Computed values

| Compound | Space group | Case | Theory | Remark | E_f [eV] |
|---|---|---|---|---|---|
| Ni2YB2C | No. 139 | neutral yttrium vacancy (V(Y)), 30-atom cell, from the pure elements | SevenNet-l3i5 (machine-learned potential) | - | 4.32 |
| Al4Ga2PdLa | No. 123 | neutral gallium vacancy (V(Ga)), 32-atom cell, from the pure elements | HSE | doubtful: it includes the strain energy of another functional's geometry | 1.74 |
| AgNaC2 | No. 123 | neutral silver-on-sodium antisite (Ag(Na)), 32-atom cell, from the pure elements | LDA | doubtful: it includes the strain energy of another functional's geometry | 2.65 |
| TiHf2NbC4 | P2/m | neutral C vacancy (next to 3 Hf, 2 Nb and 1 Ti), 32-atom cell, from the pure elements | HSE | doubtful: it includes the strain energy of another functional's geometry | 1.04 |
| SnHfGe2O8 | No. 44 | neutral hafnium-on-germanium antisite (Hf(Ge)) (site 1 of 2), 36-atom cell, from the pure elements | GGA-PBEsol | - | -5.40 |
| Ag3PdLa4 | No. 25 | neutral silver vacancy (V(Ag)) (site 3 of 3), 32-atom cell, from the pure elements | PET-MAD-S 1.6 (machine-learned potential) | - | 1.12 |
| CoHfSi | No. 129 | neutral silicon self-interstitial (Si(i)), 24-atom cell, from the pure elements | r²SCAN+rVV10 | - | 3.25 |
| In4Ag5Au3 | No. 156 | neutral indium-on-silver antisite (In(Ag)) (next to 12 Ag), 48-atom cell, from the pure elements | r²SCAN+SOC | doubtful: it includes the strain energy of another functional's geometry | -0.39 |
| Bi2Pd9Hf | No. 123 | neutral bismuth self-interstitial (Bi(i)), 24-atom cell, from the pure elements | optPBE-vdW | doubtful: it includes the strain energy of another functional's geometry | 4.27 |
| Ba3YSb2O9 | P-3m1 | neutral O vacancy (next to 2 Sb), 30-atom cell, from the pure elements | MACE-MPA-0 (machine-learned potential) | - | 3.12 |
| Sn4Pb4S7Se | No. 6 | neutral lead vacancy (V(Pb)) (site 2 of 4), 32-atom cell, from the pure elements | SevenNet-l3i5 (machine-learned potential) | - | 0.79 |
| In5Al | Cmmm | neutral In vacancy (site 2 of 3), 36-atom cell, In-rich | HSE | doubtful: it includes the strain energy of another functional's geometry | 0.35 |